{"compound": "orthorhombic Hf0.5Zr0.5O2 between TiN(111) electrodes with 5.6 more O per nm²", "system": "Ti atom (bonded to 3 N at 1.98 to 2.11 Å, 2 O at 2.15 to 2.17 Å and 1 Cl at 2.35 Å; bonded to the added Cl; in the electrode's outer plane that the polarization points towards) at Cl on O's site (1.5 Å into the orthorhombic Hf0.5Zr0.5O2 from the electrode's outer plane that the polarization points towards) in a stack", "method": "DFT (r2SCAN)", "remark": "one small model of the interface; the oxide has a head-to-head domain wall", "Bader charge of Ti (ground state) [e]": 1.65}
{"compound": "an extra Ti atom in organosilicate glass (SiCOH) with two methyl groups to three Si", "system": "charge +2, mean over cells' lowest sites", "method": "DFT (r2SCAN)", "remark": "the glass is a bond-switching model", "Bader charge of Ti [e]": 1.61, "net spin moment [μB]": 2}
{"compound": "monoclinic hafnium oxide", "system": "titanium-on-hafnium substitution next to an indium-on-hafnium substitution, charge -1, atom: Ti with 7 O at 1.83 to 2.40 Å, part of the defect", "method": "DFT (r2SCAN)", "Bader charge of Ti (ground state) [e]": 2.31}
{"compound": "bare TiN(100)", "system": "surface Ti atom (bonded to 5 N, and to Si of the adsorbate; 0.1 Å below the adsorbate-free surface's top heavy atom) beside reacted SiI4 (split into I3Si (on Ti) and I (on Ti)), coverage 0.86 per nm²", "method": "r²SCAN on r²SCAN+rVV10 geometries", "remark": "other products may be lower", "Bader charge of Ti (ground state) [e]": 1.79, "Bader charge of Ti (with the core hole, counting its charge) [e]": 1.40}
{"compound": "OH-terminated anatase TiO2(001) (4.7 terminal OH nm⁻²)", "system": "surface Ti atom (bonded to 5 O, and to N of the adsorbate; 1.5 Å below the adsorbate-free surface's top heavy atom) beside intact adsorbed trimethyl(pyrrolidino)silane, surface concentration Γ = 0.78 nm⁻²", "method": "r²SCAN on r²SCAN+rVV10 geometries", "remark": "the real surface's full reconstruction is left out; at best metastable, as a reacted form is lower", "Bader charge of Ti (ground state) [e]": 2.31, "Bader charge of Ti (with the core hole, counting its charge) [e]": 2.09}